First-principles data

crystal & symmetry & theory & remark & energy relative to the body-centred cubic (bcc) structure [meV per atom] \\
\hline
hcp tantalum metal & P63/mmc, No. 194 & spline MEAM (force field) & - & 223.8 \\
molybdenum (Mo) & Fm-3m, No. 225 & optB88-vdW & doubtful: it includes the strain energy of another functional's geometry & 420.0 \\
hcp nickel & - & LDA & doubtful: it includes the strain energy of another functional's geometry & -81.46 \\
potassium metal (K) & R-3m, No. 166 & SevenNet-l3i5 (machine-learned potential) & - & -4.73 \\
Nb & Fm-3m & MACE-MPA-0 (machine-learned potential) & - & 297.7 \\
zirconium (Zr) & Ibam, No. 72 & LDA & doubtful: it includes the strain energy of another functional's geometry & -45.85 \\
fcc chromium metal & - & r2SCAN & doubtful: it includes the strain energy of another functional's geometry & 471.5 \\
In & Fm-3m & r2SCAN+D3(BJ) & - & -21.94 \\